With HSE06+D3(BJ), we obtain for B₂S₂O₉ in C2, no. 5 a calculated smallest direct gap of 9.483 eV.
With HSE06, we obtain for SnGe₂N₄ in Imma, no. 74 a calculated smallest direct gap of 2.030 eV.
Calculations on CsPbCl₃ in I4/mcm, no. 140 (in the unit cell of CsPbBr₃) with HSE06 yield a calculated smallest direct gap of 3.309 eV.
Calculations on α-Li₂O with LDA yield a calculated smallest direct gap of 5.856 eV.
With HSE06, we obtain for GaAlSb₂ in Pmn2₁, no. 31 a calculated smallest direct gap of 1.076 eV.
Calculations on Al₃SbS₄Se₂ in Cm, no. 8 with HSE06 yield a calculated smallest direct gap of 3.101 eV.
With MN12-SX, we obtain for CaBe₂PAs in I4mm, no. 107 (in the unit cell of SrBe₂PAs) a calculated smallest direct gap of 1.505 eV.
With DD-RSH-CAM, we obtain for SrCoO₆Br in P312, no. 149 (under uniaxial strain of +1% in the [0001] direction) a calculated smallest direct gap of 4.919 eV.
With DD-r²SCANH, we obtain for YScV₂O₈ in I-4, no. 82 a calculated smallest direct gap of 4.701 eV.
Calculations on Ba₃Sr₃P₃ICl₂ in Cm, no. 8 with GGA-PBEsol yield a calculated smallest direct gap of 1.276 eV.
With evGW@r²SCAN, we obtain for stannite Cu₂CdSiTe₄ (+1% isotropic strain within the (001) plane) a calculated smallest direct gap of 1.095 eV.
Calculations on AsNO in Cc, no. 9 (in the unit cell of PNO) with DSH yield a calculated smallest direct gap of 6.615 eV.
With LC-ωPBE, we obtain for Li3LaAs2 in P-3m1 a calculated smallest direct gap of 5.597 eV.
Calculations on Sn₂TiS₂Se₄ in P-3m1, no. 164 with HSE06+D3(BJ) yield a calculated smallest direct gap of 0.822 eV.
With HSE06+D3(BJ), we obtain for MgBi2Te4 in R-3m (+3.6% shear strain between [0001] and [1-100]) a calculated smallest direct gap of 0.962 eV, an energy relative to the unstrained cell of 4.404 meV/atom and a shear stress of 1.322 GPa.
With LDA, we obtain for Al₂S₂ClBr in Cm, no. 8 (+2.4% isotropic strain within the (010) plane) a calculated smallest direct gap of 3.115 eV.